Crystal, Symmetry, Case, Theory, Remark, Result
bare amorphous InGaZnO4 substrate, -, "N atom (in H8NSi3; bonded to 3 Si, and to Zn of the surface) of reacted trisilylamine (split into H8NSi3 (on O and Zn) and H (on Ga)), adsorbed at an areal density of 0.86/nm²", r2SCAN+rVV10, "one small patch, and a learned potential made the glass; other products may be lower", smallest bond length d(N–Si) 1.77 Å; max. N-Si bond distance 1.82 Å; adsorbate–surface N–Zn bond length 2.17 Å; height relative to the topmost heavy atom of the surface before adsorption 0.5 Å
hydrolysis of the Si-Si bond in SiH2(OH)-SiH2F (a cluster model of silicon) in aqueous solution, -, "3 additional explicit water molecules, pure water, associative mechanism", LC-ωPBE-D3(BJ)/SMD//B3LYP-D4, this method missed its lab check; the change with temperature is unreliable, log10(k_Eyring/s⁻¹) per bond at 80 °C in pure water -5.8; log10(k_Eyring/s⁻¹) per bond at 160 °C in pure water -4.0
intermediate in the aqueous cleavage of the Si-H bond of Si(SiH3)3-H (a cluster model of silicon) by water (helped by F⁻), -, "3 further explicit waters, etchant at 1 mol/L, associative path; at this point: adduct", B3LYP-D4/C-PCM, -, interatomic distance r(Si-H) for the bond to the departing group 1.619 Å; internuclear separation R(Si–O) of the new bond 1.943 Å; entering group–reaction centre–leaving group bond angle 178 degrees
amorphous In-Ga-Zn oxide (In:Ga:Zn = 3:1:1), -, "Ga atom (bonded to 4 O; 3.40 Å from the defect) at interstitial H (charge +1; as a hydroxyl; nearest metals Ga at 2.6 Å, In at 2.6 Å, In at 2.6 Å, In at 3.0 Å and Zn at 3.2 Å)", HSE06 on r2SCAN geometries, such values missed their lab check; a learned potential made the glass, C_Q (e²qQ/h) of ⁷¹Ga 26.3 MHz
gas-phase ion-pair formation e⁻ + GeCl2(thf) → GeCl(thf)⁺ + Cl⁻ + e⁻, -, thf: tetrahydrofuran, r2SCAN-D4//ωB97X-D3(BJ), not checked against measurements, "E_th (thermochemical, 0 K) 6.55 eV"
"NH2/NH-terminated β-Si3N4(0001) (6.0 NH2/nm², 6.0 NH/nm²)", -, "etch step (*N)2(*NH)SiH + HF(g) → (*N)2(*NH)SiF + H2(g) (HF replacing H), simulation box with 1.50 nm² in-plane area", transition-state theory on HSE06-D3(BJ)//r2SCAN+rVV10, r2SCAN+rVV10 missed its lab check on barriers, "log10 reaction rate (s⁻¹ per free site, from gas, 1 Torr, 25 °C) -16.2; log10 reaction rate (s⁻¹ per free site, from gas, 1 Torr, 250 °C) -8.0; log10 reaction rate (s⁻¹ per free site, from gas, 1 Torr, 600 °C) -3.6; log₁₀ of the surface reaction rate constant k (s⁻¹) from the adsorbed state at 25 °C -14.7; log₁₀ of the surface reaction rate constant k (s⁻¹) from the adsorbed state at 250 °C -2.9; log₁₀ of the surface reaction rate constant k (s⁻¹) from the adsorbed state at 600 °C 3.5"
"hydroxylated α-cristobalite SiO2(101) (single silanols, 4.9 OH/nm²)", -, "C atom (in a molecule with no bond to the surface; bonded to 2 H and 2 C; one of 2 alike) of intact adsorbed BuSH, adsorbed at an areal density of 0.61/nm²", HSE06 ΔSCF on r2SCAN+rVV10 geometries, "its lab check passed, but had no case like this", binding energy E_b of the carbon 1s level with respect to the vacuum level of the surface without adsorbates (calibrated to one measured line) 290.25 eV
monoclinic ZrO2, "P21/c, monoclinic", "(N_O + N_O) complex, charge state +3, 3-fold coordinated O site, C1 symmetry", r²SCAN, -, nitrogen–nitrogen bond distance in the defect centre 1.172 Å; total spin moment m_spin 1 μB
amorphous phase of In-Ga-Zn-O with 1:3:2 cation stoichiometry, -, "Zn atom (bonded to 5 O at 2.00 to 2.31 Å), pristine, quenched model 1", LAK on r2SCAN geometries, "such values missed their lab check; a learned potential made the glass; the sign means little, as η is near 1", ⁶⁷Zn NQCC (C_Q) -19.5 MHz
the gas-phase dissociative ionization e⁻ + GeH3Me → GeH2Me⁺ + H + 2 e⁻, -, -, CCSD(T)//ωB97X-D3(BJ), not checked against measurements, "E_th (thermochemical, 0 K) 10.95 eV"
SiI4* → SiI3* + I* on the Si-terminated NbSi2(10-12) surface, -, -, rev-vdW-DF2, not checked against measurements, Δ_rE for separately adsorbed species -1.67 eV
the gas-phase abstraction MoH2Cp2 + NH2 → MoHCp2 + NH3, -, -, ωB97X-D3(BJ), -, activation entropy at 298 K and 1 bar relative to the separated reactants on the doublet surface -121.2 J/(mol K); ZPE correction to the doublet barrier height measured from the isolated reactants 5.3 kJ mol⁻¹